Simulation summary

At the PET-OMat-S (machine-learned potential) level, a neutral indium monovacancy (V_In) (site 1 of 6) in In6NP3As2 (space group Cm) (pure-element reservoirs, 36-atom supercell) shows an E_form of 2.20 eV.
According to r2SCAN+rVV10, a (10-11)-oriented PtAg surface (space group R-3m) (9.6 Å thin film) has an electronic DOS in a window of about ±0.2 eV centered on the Fermi energy of 0.704 states/eV per atom.